crystal  space group  case  theory  remark  result
the reaction Al(hfac)* → Al* + hfac* on Rh(100)  -  hfac: hexafluoroacetylacetonate  r2SCAN+rVV10//rev-vdW-DF2  this method puts whole depositions too far uphill  reaction energy at infinite separation of the adsorbed species 0.47 eV
gaseous SiH3I  -  name: iodosilane  binary-encounter-Bethe (BEB) theory on G0W0 levels//ωB97X-D3(BJ)  this method missed its lab check  maximum total electron-impact ionization cross section 10.2 Å²
an O dangling bond (backed by two Hf) near the interface of amorphous HfO2 on monolayer MoS2  -  1.4 Å into the amorphous HfO2 from interface 2, total charge +1, reaction: O-H + H on an anion → bare O + H2  HISS  one path at one site in one model; not checked against measurements  energy of the initial state relative to the neutral dangling bond alone, H2 in the gas and a hole at the valence edge of monolayer MoS2 -5.74 eV
bare ZrN(100) surface  -  ordered monolayer of the carboxylic acid C13H26O2 (R-COOH → RCOO* + ½ H2, R = dodecyl), 4.77 molecules/nm², 1 per cell  optB88-vdW on rev-vdW-DF2 geometries  this kind of calculation missed its lab check; such changes were mostly too negative; noisy by about 0.05 eV  ΔΦ 0.19 eV
monoclinic ZrO2  P21/c  Bi on Zr's site, net spin 0 μB at charge +1 and 1 μB at charge 0  HSE  one charge is never the lowest (negative U)  donor level (+1/0) above Ev 2.11 eV; donor level (+1/0) below Ec 3.18 eV
lone Mg ad-atom on Hf(0001)  -  -  transition-state theory on RPBE with PBEsol's prefactor  the same calculation in r2SCAN+rVV10 missed its lab check on barriers; the slab's magnetism may be an artefact  hopping rate per path in the easiest direction at 25 °C 7.3e+10 s⁻¹
InMe3 adsorbed on α-cristobalite SiO2(101) with 4.9 OCH3 per nm²  -  coverage 0.61 per nm², reacted: split into InC2H6 (on O) and C2H6 (with CH3 from the surface, unbound), 1 In-C bond opened  r2SCAN+rVV10  not checked against measurements; other products may be lower  adsorption energy of the reacted state relative to the gas-phase molecule (negative if exothermic) -2.39 eV
amorphous HfO2 with 6.7 OH per nm²  -  surface O atom (bonded to 2 Hf, and to C of the adsorbate; 2.2 Å below the adsorbate-free surface's top heavy atom) beside intact adsorbed CH2, coverage 0.84 per nm²  HSE06 ΔSCF on r2SCAN+rVV10 geometries  its lab check passed, but had no case like this; one small patch, and a learned potential made the glass; at best metastable, as a reacted form is lower; a bond of the surface opens  binding energy Eb of the oxygen 1s level with respect to the vacuum level of the surface without adsorbates (calibrated to one measured line) 535.49 eV; O 1s core-level shift with respect to the substrate line 1.14 eV
amorphous In-Ga-Zn-O (In:Ga:Zn = 1:3:2)  -  hydroxyl's O at interstitial H (charge +1)  r2SCAN with half a core hole  such values missed their lab check; a learned potential made the glass; some sites include a lasting rearrangement of the glass  spectral centre of mass of the O K-edge absorption (528 to 548 eV, 1 eV smearing, calibrated using the measured peak of ZnO, minimum among 35 sites) 539.58 eV; normalized first moment of the O K-edge XAS over 528–548 eV (1 eV broadening, energy axis aligned to the experimental ZnO peak, highest of 35 sites) 540.84 eV; O K-edge NEXAFS centroid variability between sites (1 SD, n = 35) 0.30 eV; O K-edge NEXAFS centroid position (528 to 548 eV, broadened by 1 eV, energy axis calibrated on the experimental ZnO peak, mean of the 3 absorbing sites with a first coordination shell of 2 Ga) 540.40 eV; normalized first moment of the O K-edge XAS (528 to 548 eV, 1 eV broadening, aligned to the measured ZnO peak), averaged across the 5 sites with bonds to 1 Ga and 1 Zn 540.23 eV; normalized first moment of the O K-edge XAS (528 to 548 eV, 1 eV broadening, aligned to the measured ZnO peak), averaged across the 3 sites with bonds to 1 Ga and 2 Zn 540.44 eV
As substituting for Al near the interface of Al₂O₃ with the cation-terminated In₀.₅Ga₀.₅As(001) surface  -  3.2 Å into the amorphous Al2O3 from interface 1, the upper cation-terminated (001) face of In0.5Ga0.5As against Al2O3, at a site bonded to 4 O  HSE  one site in one model  integrated spin density in charge state +2 0.00 μB; As–O bond length, the shortest bond of the As atom, in charge state +2 1.713 angstrom; intrinsic atomic orbital charge, As atom, q = +2 2.04 e
MgO  Fm-3m  Ni on Mg's site, charge -1, spin 1/2, about D2h symmetry, nucleus: O with 5 Mg at 2.05 to 2.09 Å and 1 Ni at 2.15 Å, 2.15 Å from the atom with the most spin, mean of 2 alike  HSE  -  p-orbital spin population in the atom's PAW sphere 0.014 electrons
aqueous oxidation of the Si-H bond of SiH-H on an edge of a ten-atom cage cut from silicon and capped with H, as on a (100) face (a cluster model of silicon) by H2O2 with F⁻  -  multi-step oxidation pathway, 3 extra explicit waters, 1 mol L⁻¹ pre-associated etchant  ωB97M-V/SMD//B3LYP-D4  this method missed its lab check  overall free-energy barrier ΔG‡ (25 °C, largest climb from the reactants or any earlier minimum) 126.6 kJ mol⁻¹; common logarithm of the transition-state theory (TST) rate per bond per second with 1 molar pre-associated etchant at 25 °C -9.4
α-aluminium oxide  -  C–Y complex (C(Al)–Y(Al)), charge +2, spin 1/2, about C1 symmetry, nucleus: Y with 6 O at 2.02 to 2.38 Å, part of the defect, 4.23 Å from the atom with the most spin  DD-PBE0 on HSE06 geometries  the isotropic part lacks core polarization  ⁸⁹Y isotropic hyperfine coupling constant -2.38 MHz; anisotropic ⁸⁹Y hyperfine parameter b (A∥ = a + 2b) -0.56 MHz
clean Si(001)-2×1 whose outermost atomic layer is Ge  -  neutral S atom on Si's site, in-plane supercell area 2.36 nm²  r2SCAN+rVV10  this method missed its lab check; includes a rearrangement of the surface; may include the trapping of the dopant's carrier  segregation energy from the ninth to the fourth atomic layer (under a dimer row), negative if favourable -1.41 eV
amorphous In-Ga oxide (In:Ga = 3:1)  -  O atom (bonded to 4 In; 2.87 Å from the defect) at interstitial H (charge +1; as a hydroxyl; nearest metals In at 2.6 Å, In at 2.6 Å, In at 2.6 Å, In at 2.8 Å and In at 3.2 Å)  r²SCAN  not checked against measurements; a learned potential made the glass; includes a lasting rearrangement of the glass; without the cell's charged background, about 0.2 eV higher per unit of positive charge; with the core hole its sign may differ  initial-state O 1s core-level binding energy shift relative to the O average in the defect-free film 0.29 eV; initial-state O 1s core-level shift (CLS) from the same atom's binding energy in the pristine structure 0.24 eV
GaAs(110), with one OH on each top Ga and one H on each top As  -  surface O atom (bonded to Ga, and to Al of the adsorbate; 0.1 Å below the adsorbate-free surface's top heavy atom) beside the adsorbed product of the step O-H* + AlMe3 → O-AlMe2* + CH4, coverage 0.74 per nm²  r2SCAN ΔSCF on r2SCAN+rVV10 geometries  its lab check passed, but had no case like this; the surface is metastable, as it has a lower form; the product may have lower forms  binding energy Eb of the oxygen 1s level with respect to the vacuum level of the surface without adsorbates (calibrated to one measured line) 533.88 eV
SiH3CH3 adsorbed on Si-terminated C54-TiSi2(111) precovered with 3.9 (Cp) per nm²  -  slab cell with a surface area of 1.82 nm²  r2SCAN+rVV10//rev-vdW-DF2  the same calculation in rev-vdW-DF2 missed its lab check on clean surfaces; the layer has a lower arrangement that the search missed  Ead (negative = bound) -0.32 eV
W2C  P-31m  La migration by the vacancy mechanism, on W's site, paired with a vacancy of W  optB86b-vdW on r2SCAN geometries  the same calculation in r2SCAN missed its lab check  Ea for diffusion at constant cv 1.98 eV
cuprite (dicopper oxide)  -  Cl–vacancy complex (Cl(O)–V(O)), most favourable atomic arrangement for each defect charge  DD-r2SCAN  the supercell may bias an open shell's anisotropy; not checked against measurements  algebraically smallest eigenvalue of Pij, the elastic dipole tensor, in the 0 charge state (positive if the crystal expands) -12.2 eV; P2 (q = 0), elastic dipole tensor eigenvalue with P1 ≤ P2 ≤ P3 (positive for expansion) -11.1 eV; P1 in the 0 charge state (elastic dipole principal values ordered P1 ≥ P2 ≥ P3, positive for dilatation of the crystal) -2.9 eV
perovskite BaZrO3  -  (111) film at +2% biaxial strain, space group R-3c, pseudocubic axes a ≤ b ≤ c  DFT-LDA  the same calculation in r2SCAN+rVV10 missed its lab check; r2SCAN+rVV10 missed a lab check of how strain shifts anatase's soft mode  relative weight of the soft mode in the phonon part of the permittivity (E ∥ b) 0.37; ratio of the soft-mode dielectric strength to the ionic permittivity along c 0.37
wurtzite gallium(III) nitride  -  As–vacancy complex (As(N)–V(Ga)), charge -3, atom: Ga with 3 N at 1.97 to 1.98 Å and 1 As at 2.32 Å, 2.3 Å from the defect  HSE06 ΔSCF on r2SCAN geometries  such values missed their lab check, which had only other elements  binding-energy shift of the Ga 2p photoemission peak from its position in the defect-free material -1.52 eV
amorphous In-Ga-Zn-O (In:Ga:Zn = 1:3:6)  -  O atom (neighbours Ga at 1.94 Å (which has 4 O), Zn at 1.96 Å (4 O), Zn at 1.97 Å (4 O), Zn at 2.01 Å (3 O); 2.57 Å from the defect) at an O vacancy (charge +2; the missing O was bonded to 4 Zn; nearest metals Zn at 2.4 Å, Zn at 2.8 Å, Zn at 3.0 Å, Zn at 3.1 Å and Ga at 3.6 Å)  LAK with a full core hole on r2SCAN geometries  such values missed their lab check; a learned potential made the glass; includes a lasting rearrangement of the glass  O K-edge onset energy relative to that of the same atom in the defect-free cell -0.09 eV; O K-edge XAS centroid shift vs. the same atom in the defect-free structure -0.25 eV
gaseous AlOI  -  name: iodooxoaluminium  G0W0@ωB97X-D3(BJ)//ωB97X-D3(BJ)  not checked against measurements  IE of occupied level 2, numbered from the top with degenerate levels merged 11.0 eV; IE of occupied level 3, numbered from the top with degenerate levels merged 11.6 eV; IE of occupied level 4, numbered from the top with degenerate levels merged 14.0 eV; IE of occupied level 5, numbered from the top with degenerate levels merged 22.6 eV; IE of occupied level 6, numbered from the top with degenerate levels merged 26.5 eV
Co at the Σ3(111)[1-10] coherent twin boundary in fcc Ir  -  substitutional (Ir replaced), solute loading 3.12 atoms per nm²  PBEsol + Landauer transport  the same calculation in r2SCAN missed its lab check on pure metals' clean boundaries; what a magnetic solute adds depends strongly on the functional; may not be converged  spin-up areal resistance 0.508 fΩ m²; spin-down areal resistance 0.289 fΩ m²